First-principles data

formula, case, functional, remark, result
gaseous RuHF3, name: trifluorohydridoruthenium, ωB97M-V without VV10//ωB97X-D3(BJ), not checked against measurements; a ground state's spin is unsure, mean static electronic polarizability 5.56 Å³
amorphous Ga2O3, "Ga atom (bonded to 5 O at 1.80 to 2.22 Å), defect-free, quenched sample 3", LAK on r2SCAN geometries, such values missed their lab check; a learned potential made the glass, quadrupole coupling C_Q of ⁷¹Ga 23.9 MHz
a free-standing (110) film of 4 cation layers cut from tetragonal (P42/nmc) Hf0.5Zr0.5O2, "indexed on a 3.6 × 3.6 × 5.2 Å cell, Hf and Zr in alternate planes, with 2 H2O taken up on each face per 26 Å² cell", LDA on r2SCAN+rVV10 geometries, not checked against measurements; sensitive to the arrangement of H, magnitude of the difference between its faces' vacuum levels 0.00 eV
surface-bound BO on aluminum-terminated Al3Ta(110), -, rev-vdW-DF2, -, net Bader charge on the adsorbate -1.40 e; work function change on adsorption (one adsorbate per 1.4 nm²) 0.17 eV; highest harmonic wavenumber of the adsorbate 1374 cm-1
polar Pca2₁ phase of HfO2 with 12.5 cat.% In and 12.5 cat.% Ta, "relaxed lattice parameters and positions (zero stress), one Hf24In4Ta4O64 SQS, no configurational averaging", r2SCAN+rVV10, not checked against measurements, mean optical permittivity 4.83
"Rb–Pd pair (neutral atoms, isolated)", in the lowest electronic state located, scalar-relativistic r2SCAN, -, highest occupied orbital energy (2.2 Å apart) -3.10 eV; highest occupied orbital energy (2.4 Å apart) -3.11 eV
"indium zinc oxide (amorphous, 2 In per 1 Zn)", "In atom (bonded to 5 O; to 6 O without the defect; 2.66 Å from the defect) at an O vacancy (charge +2; the missing O was bonded to 1 In and 3 Zn; nearest metals Zn at 2.0 Å, Zn at 2.0 Å, Zn at 2.3 Å, In at 2.7 Å and In at 3.3 Å)", LAK on r2SCAN geometries, "such values missed their lab check, which had only other elements; a learned potential made the glass", quadrupole coupling C_Q of ¹¹⁵In -234 MHz
reactant complex of the gas-phase oxidative addition Rh(C2H4)Cp + HCl → RhH(C2H4)CpCl, multiplicity = 1, r2SCAN-D4//ωB97X-D3(BJ), not checked against measurements, enthalpy at 298 K relative to the separated reactants -52.7 kJ/mol
F⁺ + Mn + 2e⁻ channel in the electron ionization of gas-phase MnF, -, B2GP-PLYP-D3(BJ)//ωB97X-D3(BJ), not checked against measurements, thermochemical threshold energy at 0 K 21.87 eV
"(2×1) Si(100) with H on every dimer atom, one each, after 0.8 nm⁻² of the H is displaced by Cl", "removal of one surface atom as SiCl(g), 1.18 nm^2 surface supercell", r2SCAN+rVV10, not checked against measurements; an upper bound, "removal energy (at the easiest site found, with any ligands taken from the surface) 6.31 eV"
CHCCHCHCCH* dissociation to CHCCHCHCC* + H* at the (111) surface of molybdenum, -, RPBE//rev-vdW-DF2, not checked against measurements, reaction energy (each species adsorbed separately) -0.29 eV
gaseous ZnHCl, name: chlorohydridozinc, binary-encounter-Bethe (BEB) theory on Hartree-Fock orbitals with an ωB97M-V threshold, not checked against measurements, total electron-impact ionization cross section at 100 eV 6.35 Å²; total electron-impact ionization cross section at 200 eV 5.18 Å²; total electron-impact ionization cross section at 500 eV 3.25 Å²; total electron-impact ionization cross section at 1000 eV 2.07 Å²